Calculated properties

B2GP-PLYP-D3(BJ)//ωB97X-D3(BJ) gives gaseous SrF (name: strontium monofluoride) (remark: not checked against measurements) a first vertical ionization energy of 5.50 eV, an AIE of 5.42 eV, an electron affinity at the fixed neutral geometry of 0.88 eV, an AEA of 0.88 eV and an anion vertical detachment energy of 0.93 eV.